DFT results

trigonal Fe$_3$Co$_3$Ni$_4$ (P3m1) by vdW-DF2 (remark: doubtful: it includes the strain energy of another functional's geometry) -> formation energy from the elements 0.1 eV/atom
trigonal ZrP$_2$O$_6$H$_2$ (P$\bar{3}$m1) by MS0 (remark: doubtful: it includes the strain energy of another functional's geometry) -> formation energy from the elements -2.3 eV/atom